{"compound": "silicon monovacancy near the interface of SiO2 with the (111) face of silicon", "system": "4.9 Å into the Si from interface 1, Si coordination 4", "method": "HISS", "remark": "one site in one model; one charge is only metastable; a nearby site is lower; a lower state of another sort isn't counted; the same calculation in HSE06 missed its lab check", "ε(+2/+1) − E_VBM, Si [eV]": -0.15}
{"compound": "V_O near the HfSiO4/Si(001) interface", "system": "HfSiO4 on the top face of Si(001), site bonded to 2 Hf plus 1 Si in the amorphous HfSiO4, 7.1 Å from interface 1", "method": "r2SCAN", "remark": "one site in one model; one charge is only metastable; a nearby site is lower; a lower state of another sort isn't counted; not converged with the cell's size; a lower structure may be missing; the same calculation in HSE06 missed its lab check", "ε(+2/+1) − E_VBM, Si [eV]": 1.56}